1. HfZrO4 (Pc), F on O's site next to Ta on Hf's site, polar orthorhombic phase, Hf and Zr in alternate (001) planes, charge -1, spin 1/2, on the O site with 2 Hf and 2 Zr at a mean 2.19 Å, about C1 symmetry, nucleus: Ta with 6 O at 1.99 to 2.42 Å and 1 Zr at 2.91 Å, part of the defect and with the most spin: DD-PBE0 on HSE06 geometries (remark: transition-metal guests' couplings missed their lab check; this charge is never the stable one; much of the isotropic part may be the PAW potential's error; the PAW potential made test molecules' isotropic parts too large; the orbital term is left out, and may be large; the isotropic part lacks core polarization) isotropic hyperfine interaction parameter for tantalum-181 -213 MHz
2. monoclinic hafnium(IV) oxide (P21/c), hydrogen interstitial complexed with substitutional tantalum on the hafnium site, charge +1, spin 1/2, about C1 symmetry, nucleus: Ta with 7 O at 2.06 to 2.19 Å and 1 H at 2.35 Å, part of the defect and with the most spin: HSE06 (remark: transition-metal guests' couplings missed their lab check; this charge is never the stable one; much of the isotropic part may be the PAW potential's error; the PAW potential made test molecules' isotropic parts too large; the orbital term is left out, and may be large; the isotropic part lacks core polarization; in a test radical the isotropic part was over 25% off the all-electron value) isotropic hyperfine interaction parameter for tantalum-181 -472 MHz